Q: What does DFT (r2SCAN) give for La₂FeAgN [P4/mmm, No. 123]?
A: The bulk resistivity times mean free path along the axis where the product is largest is 21.7 ×10⁻¹⁶ Ω m².

Task: estimate the r2SCAN+rVV10 result for CsHgTe [Immm].
Answer: electron occupation of the 5p subshell per tellurium atom 5.1 and occupied Te 5p band center relative to the valence band maximum -1.86 eV

Task: estimate the DFT (r2SCAN) result for YCo₂Al₁₀ [Cmcm, No. 63].
Answer: λ at the reflectance dip 440 nm and R_min at the reflectivity dip 59 %

Task: estimate the r2SCAN+rVV10 result for BaCoP [P4/nmm, No. 129].
Answer: zz component of the Ba electric-field-gradient tensor in its principal axis system -12.0 ×10²¹ V/m², EFG asymmetry parameter η at the Ba site 0.00, Ba NQCC (absolute value) 68.4 MHz, highest ν_NQR(Ba) 34.2 MHz, zz component of the Co electric-field-gradient tensor in its principal axis system -2.79 ×10²¹ V/m² and EFG asymmetry parameter η at the Co site 0.00

Q: What does DFT (r2SCAN) give for Ti₄IrAg [P4/mmm, No. 123]?
A: The CIELAB lightness L* is 81, the a* coordinate in CIELAB color space is -3, the CIELAB b* (+ yellow, − blue) is 0.00 and the chroma in the CIE L*a*b* colour space is 3.

Q: What does DFT (r2SCAN) give for AgZn2WO6 [C2/m]?
A: The m_e* along b is 2.4 m_0, the effective electron mass at 7° to the ab-plane normal is 8.6 m_0 and the effective electron mass at 7° to the a direction is 16 m_0.

Q: What does r2SCAN+rVV10 give for Hg₂O(NO₃) [P2₁/c, No. 14]?
A: The theoretical minimum vertical gap between the valence and conduction bands is 1.81 eV and the theoretical band gap in the presence of spin-orbit coupling is 1.83 eV.

Q: What does DFT (r2SCAN) give for MgHfPd6 [P4/mmm]?
A: The bulk modulus B is 162 GPa.

Q: What does r2SCAN+U shifted to the HSE06 gap give for K₂MoCl₂F₄ [C2/m, No. 12]?
A: The static refractive index n(0) is 1.53, the ε_inf is 2.33, the RI at 589 nm is 1.55, the long-wavelength refractive-index anisotropy is 0.105, the Δn(589 nm) is 0.119 and the photon energy at which the direct absorption coefficient reaches 1 μm⁻¹ is 4.85 eV.

Q: What does DFT (r2SCAN) give for CaMg₅Ag₂ [Immm, No. 71]?
A: The shear modulus is 16.1 GPa, the Young modulus is 42.9 GPa, the Poisson's ratio ν is 0.33, the mass per unit volume is 3.35 g cm⁻³, the bulk modulus is 41.1 GPa and the A_U is 4.0.

Task: estimate the r2SCAN+rVV10 result for BaPb₄Cl₁₀ [R3̄m, No. 166].
Answer: energy above hull (E_hull) 34 meV per atom, cohesive energy per atom 3.59 eV atom⁻¹, mass per unit volume 5.06 g cm⁻³ and formation energy with SOC -1.654 eV atom⁻¹

Q: What does r2SCAN+U give for Ag₂CrH₂F₈ [C2/m, No. 12]?
A: The electron occupation of the 4d subshell per silver atom is 9.7, the DOS-weighted average of E − E_F over occupied Ag 4d states is -1.16 eV, the electron occupation of the 3d subshell per chromium atom is 3.8, the DOS-weighted average of E − E_F over occupied Cr 3d states is -2.67 eV, the electron occupation of the 1s subshell per hydrogen atom is 0.3 and the DOS-weighted average of E − E_F over occupied H 1s states is -7.76 eV.

Task: estimate the DFT (r2SCAN) result for Li₁₄MgSi₄ [I4̄2d, No. 122].
Answer: ΔE(VB1–VB2) 0.00 eV

Q: What does DFT (r2SCAN) give for HfVCAs [P6₃mc, No. 186]?
A: The mean Bader effective charge Q_B of Hf is 1.77 e, the mean Bader effective charge Q_B of V is 1.35 e, the mean Bader effective charge Q_B of C is -1.98 e and the mean Bader effective charge Q_B of As is -1.14 e.

Q: What does hybrid DFT (HSE06) give for Cs₂Sc₂UTe₆ [C2/m, No. 12]?
A: The theoretical minimum vertical gap between the valence and conduction bands is 1.65 eV.

Task: estimate the DFT (r2SCAN) result for Ho3Ni6Al2 [Im-3m].
Answer: g(E_F) 0.53 per eV per atom